Calculated properties

B2 LiAg by r²SCAN → resistivity temperature coefficient α at 300 K 0.36 % per K, specific electrical resistance at 77 K 1.5 μΩ·cm, lowest 8 nm nanowire resistivity among the three axes at 300 K 17 μΩ·cm, 300 K current-weighted mean free path of conduction electrons 14 nm, τ_Drude (300 K) 11 fs, electronic thermal conductivity from the Wiedemann–Franz law at 300 K 96 W/(m K)
Bi2O2S (space group Pnnm), O 1s core level by HSE06 → binding energy below the valence band edge 527.68 eV
AgAlTeSe (space group I212121) by r2SCAN and r2SCAN+rVV10 (remark: signs depend on the cell's orientation) → electronic EO coefficient r41^el -1.80 pm/V, electronic EO coefficient r52^el -1.84 pm/V, electronic EO coefficient r63^el -1.76 pm/V
SrZnBi2 (space group I4/mmm), electrons by HSE06+SOC → max. power factor/τ (T = 300 K) 74 ×10¹⁰ W/(m K² s), max. power factor/τ (T = 600 K) 130 ×10¹⁰ W/(m K² s), max. power factor/τ (T = 900 K) 130 ×10¹⁰ W/(m K² s)
K2Na2CeO4 (space group C2/m), at a temperature of 600 K by r²SCAN → 50% thermal conductivity accumulation frequency 50 cm⁻¹, 90% thermal conductivity accumulation frequency 189 cm⁻¹
chalcopyrite ZnSnN2, at a temperature of 600 K by r²SCAN → lattice thermal conductivity along the a axis 21 W/(m K), κL,b 21 W/(m K), κ_lat (c axis) 24 W/(m K)
Y3CuO6 (space group P-1), electrons by r2SCAN+SOC (remark: The undoped crystal's own electrons and holes change the coefficient by 10 μV/K or more up to 10¹⁹ per cm³ at 900 K, and the second set's often at heavier doping and lower temperature too. Those values hang on the gap, and on giving electrons and holes the same relaxation time. r2SCAN usually makes a gap too narrow. HSE06 gives these bands a gap of 2.26 eV) → Seebeck coefficient at 300 K and a carrier concentration of 1e+18 cm⁻³ -628 uV/K, Seebeck coefficient at 300 K and a carrier concentration of 1e+19 cm⁻³ -430 uV/K, Seebeck coefficient at 300 K and a carrier concentration of 1e+20 cm⁻³ -238 uV/K, Seebeck coefficient at 300 K and a carrier concentration of 1e+21 cm⁻³ -83 uV/K
LiBrO4·3H2O (space group P63mc) by r2SCAN+rVV10 and r2SCAN → largest squared electromechanical coupling factor for thickness-shear vibration 0.3 %, largest thin-film piezoelectric coefficient e31,f 0.05 C m⁻², highest piezoelectric harvester figure of merit 0.06 GPa